DFT results

## BaSr3Pt4Te4 (space group C2/m), +1% uniaxial strain along [010], other dimensions held
GGA-PBEsol results
strain energy per atom: 1.141 meV atom⁻¹
applied uniaxial stress (σ > 0 for tension): 1.396 GPa

## orthorhombic Fe14AlSn (space group Cmmm, orthorhombic), -2% (010) biaxial strain
CHGNet 0.3.0 (machine-learned potential) results
strain energy per atom: 7.154 meV atom⁻¹
direction-averaged in-plane stress σip (positive for tension): -4.759 GPa